Calculated properties

Crystal	System	Functional	Remark	Quadrupole coupling constant C_Q(²⁷Al) [MHz]	Spin-up minus spin-down electron count in the atom's Voronoi cell [electrons]
wurtzite aluminium nitride	Ru incorporated on the Al sublattice, charge +2, spin 1/2, about Cs symmetry, nucleus: Al with 4 N at 1.87 to 1.96 Å, 3.2 Å from the atom with the most spin	PBEsol on HSE06 geometries	-	6.76	0.009
θ-aluminum(III) oxide	N incorporated on the O sublattice next to an interstitial H atom, charge -1, spin 1/2, on the O site with 3 Al at a mean 1.83 Å, about Cs symmetry, nucleus: Al with 6 O at 1.82 to 2.01 Å, 4.1 Å from the atom with the most spin, mean of 2 alike	PBEsol on HSE06 geometries	this charge is never the stable one	-3.61	0.008